{"compound": "amorphous In-Ga-Zn oxide (In:Ga:Zn = 4:1:1)", "system": "O atom (neighbours Ga at 1.95 Å (which has 4 O), Zn at 1.99 Å (4 O), In at 2.22 Å (4 O), In at 2.27 Å (6 O); 2.79 Å from the defect) at an O vacancy (charge +1; the missing O was bonded to 4 In; nearest metals In at 1.8 Å, In at 2.1 Å, In at 2.2 Å, In at 2.6 Å and In at 3.6 Å)", "method": "r²SCAN", "remark": "a learned potential made the glass; this form is never the stable one in HSE06", "s contribution to the local spin moment in the PAW sphere [electrons]": 0.007, "p contribution to the atom's net spin in its projector augmented-wave (PAW) sphere [electrons]": 0.068}